Task: estimate the DFT-r2SCAN result for IrPd3In4 [P4/mmm] (remark: metallic, and in good metals electrons carry most of the heat).
Answer: carrier thermal conductivity at 300 K according to the Wiedemann–Franz law 60 W/(m·K), Pugh's ductility index (B/G) 3.56, longitudinal sound velocity vL 4.18 km/s, shear-wave speed cs 1.89 km/s, mean sound velocity vm 2.13 km/s, Debye temp. 245 K and minimum lattice thermal conductivity 0.66 W/(m·K)

Task: estimate the DFT-r2SCAN result for RhCu4Zn [C2/m].
Answer: D(EF) 0.36 per eV per atom

Task: estimate the r²SCAN+rVV10 shifted to the HSE06 gap result for BaAg2SiSe3S [#8].
Answer: computed absorption onset energy minus bandgap 1.27 eV, threshold energy for direct absorption of 10 per micrometer 3.24 eV, linear absorption coefficient (direct transitions, 589 nm) 0.00 per μm and ideal PCE at 0.5 μm absorber thickness (direct transitions only) 4.6 %

Task: estimate the DFT-r2SCAN result for zinc chromium nitride (ZnCrN2) [#122].
Answer: minimum chromium–nitrogen bond distance d_min 1.86 Å and minimum zinc–nitrogen bond distance d_min 2.03 Å

Q: What does DFT-r2SCAN give for MgIn4Sn4 intermetallic [#139]?
A: The abs(CQ) for In is 46.1 MHz, the maximum indium nuclear quadrupole resonance (NQR) frequency is 7.53 MHz, the Vzz(Sn) is -4.66 ×10²¹ V/m² and the EFG asymmetry parameter η at the Sn site is 0.14.

Task: estimate the r²SCAN+rVV10 result for cesium rhodium chloride (Cs3RhCl6) [#12].
Answer: minimum rhodium–chlorine bond distance d_min 2.35 Å and minimum cesium–chlorine bond distance d_min 3.23 Å

Q: What does r²SCAN+U give for ZnVAs2O7 [P21/c]?
A: The ΔE_hull is 60 meV atom⁻¹ and the ρ_calc is 4.43 g cm⁻³.

Q: What does DFT-r2SCAN give for SrPd2In intermetallic [#51]?
A: The average Bader charge of Sr is 1.36 e, the average Bader charge of Pd is -0.61 e and the average Bader charge of In is -0.15 e.

Q: What does DFT-r2SCAN give for Ba2Pt3AuZn4 intermetallic [#115]?
A: The imaginary part of the interband dielectric function at 0.5 eV is 58, the imaginary part of the interband dielectric function at 0.75 eV is 48, the imaginary part of the interband dielectric function at 1 eV is 37, the imaginary part of the interband dielectric function at 1.25 eV is 29, the imaginary part of the interband dielectric function at 1.5 eV is 26 and the imaginary part of the interband dielectric function at 2 eV is 13.

Q: What does DFT-r2SCAN give for hexagonal Pd2As?
A: The reflectance at a wavelength of 450 nm is 48 %, the reflectance at a wavelength of 550 nm is 56 %, the reflectance at a wavelength of 633 nm is 60 % and the reflectance at a wavelength of 650 nm is 61 %.

Task: estimate the DFT-r2SCAN result for Ho2Ni3Si5 [Ibam].
Answer: minimum nickel–silicon bond distance d_min 2.26 Å and minimum holmium–silicon bond distance d_min 2.84 Å

Q: What does r²SCAN with spin–orbit coupling give for gold niobium selenide (Au3NbSe4) [#215]?
A: The depth of the split-off band below the valence-band maximum is 0.052 eV, the energy separation of the spin-split valence bands is 0.00 meV and the energy separation of the spin-split conduction bands is 0.00 meV.